Calculated properties

At the transition-state theory on ωB97M-V//r²SCAN+rVV10 level, the reaction GaCl3(g) → GaCl2* + Cl* (dissociative adsorption; GaCl2 goes to the Sb atom and Cl to the Ga atom) at two bonded surface atoms (bare Ga and bare Sb) on adsorbate-free GaSb(110) (surface cell area 1.58 nm²) (remark: r2SCAN+rVV10 missed its lab check on barriers) shows a log10 k_ads→TS (k in s⁻¹) at 400 °C of 6.8, a log10 k_ads→TS (k in s⁻¹) at 550 °C of 7.9 and a log10 k_ads→TS (k in s⁻¹) at 700 °C of 8.7.
At the transition-state theory on r²SCAN+rVV10 level, the reaction P(SiH3)3(g) → P(SiH3)2* + SiH3* (dissociative adsorption; P(SiH3)2 goes to the Ge adatom and SiH3 to the Ge rest atom) at an adatom and the nearest rest atom (bare Ge and bare Ge) on clean Ge(111)-2×2 with adatoms (1.66 nm² cell) (remark: this method missed its lab check on barriers) shows a log10 k_ads→TS (k in s⁻¹) at 300 °C of 9.6, a log10 k_ads→TS (k in s⁻¹) at 400 °C of 10.0 and a log10 k_ads→TS (k in s⁻¹) at 500 °C of 10.2.
At the transition-state theory on HSE06-D3(BJ)//r²SCAN+rVV10 level, the etch step (*N)3Si(OH) + H2O(g) + H2O(g) → (*N)2Si(OH)2 + *NH + H2O(g) (H2O breaking the Si-N back bond, with a second H2O as the proton's relay) on amorphous Si3N4 with 4.3 NH2 and 4.3 NH per nm² (at the Si that starts bonded to O at 1.65, N at 1.74, N at 1.75 and N at 1.77 Å, whose 1.75 Å bond breaks, 1.16 nm² cell) (remark: r2SCAN+rVV10 missed its lab check on barriers; a lower path may exist; its edge-sharing tetrahedra may be unusually reactive; one patch of a glass that a learned potential made; one site of one small amorphous model; the surface is metastable, as it has a lower form) shows a log10 of the elementary-step rate constant in s⁻¹ from the adsorbed state at T = 25 °C of -38.2, a log10 of the elementary-step rate constant in s⁻¹ from the adsorbed state at T = 250 °C of -17.3 and a log10 of the elementary-step rate constant in s⁻¹ from the adsorbed state at T = 600 °C of -6.3.
At the transition-state theory on RPBE//r²SCAN+rVV10 level, the reaction O-H* + O-GaMe2* → (O)2GaMe* + CH4 (later ligand exchange; following O-H* + GaMe3 → O-GaMe2* + CH4; the grafted Ga is bonded to one O and one OH of the surface) on hydroxylated monoclinic HfO2(-111), with 2.3 terminal OH and 2.3 bridging OH per nm² (1.31 nm² cell) (remark: r2SCAN+rVV10 missed its lab check on barriers) shows a log_10 of the elementary rate constant k in s⁻¹ for passage over the barrier at T = 100 °C of -6.2, a log_10 of the elementary rate constant k in s⁻¹ for passage over the barrier at T = 200 °C of -2.1, a log_10 of the elementary rate constant k in s⁻¹ for passage over the barrier at T = 300 °C of 0.5 and a log_10 of the elementary rate constant k in s⁻¹ for passage over the barrier at T = 400 °C of 2.4.
At the transition-state theory on HSE06-D3(BJ)//r²SCAN+rVV10 level, the reaction O-AlH2(NMe3)* + H2O → O-AlH(OH)(NMe3)* + H2 (co-reactant's ligand exchange; following O-H* + AlH3(NMe3) → O-AlH2(NMe3)* + H2; the grafted Al is bonded to one O of the surface) on α-cristobalite SiO2(101) slab with 4.9 single Si–OH groups per square nanometer of surface (1.63 nm² surface cell) (remark: r2SCAN+rVV10 missed its lab check on barriers; a higher saddle may lie on the way) shows a log10 surface reaction rate constant (s⁻¹, from the adsorbed state, 300 °C) of 7.1 and a log10 surface reaction rate constant (s⁻¹, from the adsorbed state, 400 °C) of 7.7.
At the transition-state theory on rev-vdW-DF2//r²SCAN+rVV10 level, the reaction N-H* + SiCl4 → N-SiCl3* + HCl (first ligand exchange) on TiN(111) capped by a complete NH layer occupying the next N layer's sites (surface cell area 0.93 nm²) (remark: r2SCAN+rVV10 missed its lab check on barriers; a higher saddle may lie on the way) shows a log10 k_ads→TS (k in s⁻¹) at 300 °C of 2.8 and a log10 k_ads→TS (k in s⁻¹) at 400 °C of 4.1.
According to transition-state theory on rev-vdW-DF2//r²SCAN+rVV10, the reaction SnH3* → SnH2* + H* (decomposition of an adsorbed fragment; the group's H moves to a surface Si atom that is three or more bonds from its site, and its Sn atom bonds to a surface Si atom that is two bonds from its site) at the two atoms of one dimer (Si-SnH3 and Si-H) on (001)-(2×1) surface of Si, clean away from the reaction site (surface cell area 2.36 nm²) (remark: r2SCAN+rVV10 missed its lab check on barriers; a state with two lone dangling bonds may have a lower, spin-polarized form) has a log10 of the rate coefficient for crossing the barrier, in s⁻¹, at 400 °C of 11.1, a log10 of the rate coefficient for crossing the barrier, in s⁻¹, at 600 °C of 11.3, a log10 of the rate coefficient for crossing the barrier, in s⁻¹, at 800 °C of 11.4 and a log10 of the rate coefficient for crossing the barrier, in s⁻¹, at 1000 °C of 11.5.
According to transition-state theory on HSE06-D3(BJ)//r²SCAN+rVV10, the reaction NH2* + H* → NH* + H2(g) (elimination from an adsorbed fragment; the group's H leaves with the other site's H) at two bonded surface atoms (Al-NH2 and N-H) on otherwise bare AlN(10-10) (surface cell area 1.23 nm²) (remark: not checked against measurements; a structure isn't fully relaxed; the surface rearranged as it relaxed) has a log10 of the rate constant in s⁻¹ from the start of the path at 1100 °C of -7.3, a log10 of the rate constant in s⁻¹ from the start of the path at 1350 °C of -3.9 and a log10 of the rate constant in s⁻¹ from the start of the path at 1600 °C of -1.5.
According to transition-state theory on HSE06-D3(BJ)//r²SCAN+rVV10, the ligand transfer F* + HI → I* + HF, which hands I to a top In atom (originally bonded to 3 O and 3 F) on surface-fluorinated bixbyite In2O3(111) (F coverage: 3.4 atoms/nm²) (surface unit cell of 1.78 nm²) (remark: r2SCAN+rVV10 missed its lab check on barriers; the reagent may bind far more strongly at the surface's O) has a log10 k_ads→TS (s⁻¹) at 150 °C, adsorbed state as reactant of 6.0, a log10 k_ads→TS (s⁻¹) at 250 °C, adsorbed state as reactant of 7.1 and a log10 k_ads→TS (s⁻¹) at 350 °C, adsorbed state as reactant of 7.9.
At the transition-state theory on rev-vdW-DF2//r²SCAN+rVV10 level, the reaction O-H* + Ta(NtBu)(NMe2)3 → O-Ta(NtBu)(NMe2)2* + HNMe2 (first ligand exchange) on hydroxylated α-phase Al2O3(0001) at 15.3 bridging OH per nm² (1.37 nm² surface cell) (remark: r2SCAN+rVV10 missed its lab check on barriers; a lower path may exist) shows a log10 surface reaction rate constant (s⁻¹, from the adsorbed state, 100 °C) of 3.8, a log10 surface reaction rate constant (s⁻¹, from the adsorbed state, 200 °C) of 5.5, a log10 surface reaction rate constant (s⁻¹, from the adsorbed state, 300 °C) of 6.6 and a log10 surface reaction rate constant (s⁻¹, from the adsorbed state, 400 °C) of 7.4.
At the transition-state theory on r²SCAN+rVV10 level, the ligand transfer F* + AlCl(CH3)2 → CH3* + AlFCl(CH3), which hands CH3 to a top Ba atom (originally bonded to 7 F) on BaF2 surface with (111) orientation (surface unit cell of 1.48 nm²) (remark: this method missed its lab check on barriers; a higher saddle may lie on the way; a lower path may exist; the products lie above the transition state) shows a log10 k_ads→TS (s⁻¹) at 150 °C, adsorbed state as reactant of -19.2, a log10 k_ads→TS (s⁻¹) at 250 °C, adsorbed state as reactant of -13.0 and a log10 k_ads→TS (s⁻¹) at 350 °C, adsorbed state as reactant of -8.8.
At the transition-state theory on RPBE//r²SCAN+rVV10 level, the reaction O-H* + O-Ta(NMe2)4* → (O)2Ta(NMe2)3* + HNMe2 (later ligand exchange; following O-H* + Ta(NMe2)5 → O-Ta(NMe2)4* + HNMe2; the grafted Ta is bonded to one O of the surface) on hydroxyl-covered (0001) face of hexagonal La2O3 with an areal density of 10.0 OH nm⁻² (surface cell area 1.20 nm²) (remark: r2SCAN+rVV10 missed its lab check on barriers) shows a log10 of the rate coefficient for crossing the barrier, in s⁻¹, at 100 °C of 5.2, a log10 of the rate coefficient for crossing the barrier, in s⁻¹, at 200 °C of 6.8, a log10 of the rate coefficient for crossing the barrier, in s⁻¹, at 300 °C of 7.8 and a log10 of the rate coefficient for crossing the barrier, in s⁻¹, at 400 °C of 8.5.